## LuWAs3 in R-3c, #167, at 2 GPa
WC results
N(E) within ~0.2 eV of EF: 0.634 states/eV per atom

## VBO3 in R-3c, #167, on the lattice of AlBO3
LDA results
N(E) within ~0.2 eV of EF: 0.345 states/eV per atom
spin polarization near the Fermi level: 100 %
largest on-site spin moment: 1.847 μB

## EuZnAlP2 in P21/m, #11, +0.75% uniaxial strain along [010]
GGA-PBE results
remark: doubtful
N(E) within ~0.2 eV of EF: 0.308 states/eV per atom
spin polarization near the Fermi level: 18.59 %
strain energy: 0.186 meV per atom

## NiSc in Pm-3m, #221, +3% biaxial strain in the (001) plane, other dimensions held
LDA results
remark: doubtful: the k-mesh, or the interpolation on it, may be too coarse
N(E) within ~0.2 eV of EF: 0.661 states/eV per atom

## Hf5VC4 in P-3m1, #164
r²SCAN results
remark: doubtful: the k-mesh, or the interpolation on it, may be too coarse
N(E) within ~0.2 eV of EF: 0.314 states/eV per atom

## Hf2ZrC3 in P-3m1
GGA-PBE results
N(E) within ~0.2 eV of EF: 0.140 states/eV per atom

## Ge2SbGaTe5 in P3m1, +2% biaxial strain in the (0001) plane
vdW-DF-C09 results
remark: doubtful
N(E) within ~0.2 eV of EF: 0.212 states/eV per atom

## bcc V
r²SCAN results
N(E) within ~0.2 eV of EF: 1.673 states/eV per atom
average Fermi velocity: 4.124 10⁵ m/s
free-carrier plasma energy averaged over all directions: 8.219 eV
orientationally averaged ρλ figure of merit: 3.506 10⁻¹⁶ Ω m²
observed: plasma energy 5.29 eV (from infrared Drude fit, optical)

## AuSb4 in C2/c, #15
WC results
N(E) within ~0.2 eV of EF: 0.497 states/eV per atom

## Heusler Co2FeIn
LAK results
remark: doubtful
N(E) within ~0.2 eV of EF: 0.617 states/eV per atom
spin polarization near the Fermi level: -51.60 %

## NbReSi in P-62m, #189
WC results
N(E) within ~0.2 eV of EF: 0.699 states/eV per atom

## HfTa3Si2Ge2 in Pm, #6
r²SCAN results
N(E) within ~0.2 eV of EF: 0.499 states/eV per atom

## Al2Ga2SbBi3 in Pm
optB88-vdW results
remark: doubtful
N(E) within ~0.2 eV of EF: 0.320 states/eV per atom

## VHfCN in R3m, -1.5% biaxial strain in the (0001) plane
GGA-PBEsol results
N(E) within ~0.2 eV of EF: 0.407 states/eV per atom
average Fermi velocity: 4.282 10⁵ m/s
strain energy: 8.541 meV per atom
average in-plane normal stress (+ tensile, − compressive): -9.109 GPa

## HfTiC in R3m, #160
GGA-PBE results
N(E) within ~0.2 eV of EF: 0.617 states/eV per atom
average Fermi velocity: 3.122 10⁵ m/s
free-carrier plasma energy averaged over all directions: 3.675 eV
ωp (basal plane): 3.969 eV
intraband plasma frequency ωp (E ∥ c): 3.003 eV
orientationally averaged ρλ figure of merit: 13.15 10⁻¹⁶ Ω m²

## Ta2NbN3 in P-6m2
LAK results
N(E) within ~0.2 eV of EF: 0.030 states/eV per atom

## HfZrNb2N4 in Pmm2, +1% biaxial strain in the (001) plane
r²SCAN+rVV10 results
N(E) within ~0.2 eV of EF: 0.418 states/eV per atom

## NiCu2Al in F-43m, #216, at 3 GPa
GGA-PBE results
N(E) within ~0.2 eV of EF: 0.393 states/eV per atom
average Fermi velocity: 8.177 10⁵ m/s

## MoReS4 in P-6m2, #187
PBE+D3(BJ) results
N(E) within ~0.2 eV of EF: 0.565 states/eV per atom

## SiSn in P-3m1
LDA results
N(E) within ~0.2 eV of EF: 0.279 states/eV per atom

## AuInSn in Cm, #8
GGA-PBEsol results
N(E) within ~0.2 eV of EF: 0.418 states/eV per atom

## TiOsAs in P31m, #157
GGA-PBEsol results
remark: doubtful: the cell's symmetry or starting geometry may have kept it from a lower structure
N(E) within ~0.2 eV of EF: 0.736 states/eV per atom

## Pt3In3BC in Amm2, #38
TPSS results
remark: doubtful
N(E) within ~0.2 eV of EF: 0.337 states/eV per atom

## TaRuIrCo in Pmmm
GGA-PBEsol results
N(E) within ~0.2 eV of EF: 0.866 states/eV per atom
average Fermi velocity: 3.891 10⁵ m/s